Crystal; Case; Method; Remark; Reaction energy without zero-point or thermal corrections [eV]; ΔrG at 200 °C, pi = 1 bar for every gas [eV]; ΔrG at 300 °C, pi = 1 bar for every gas [eV]; ΔrG at 400 °C, pi = 1 bar for every gas [eV]
reaction Ir(EtCp)(chd)(g) + 7 NH3(g) → Ir(s) + C6H6(g) + 7 HCN(g) + 25/2 H2(g); chd: 1,3-cyclohexadiene; optB88-vdW//rev-vdW-DF2; this method missed its lab check, putting depositions too far uphill; 13.76; 2.81; 1.13; -0.58